Computed values

| Crystal | Symmetry | Functional | Calculated minimum direct band gap [eV] |
|---|---|---|---|
| Pb2MgSeTe2 | I4mm | r2SCAN meta-GGA | 1.144 |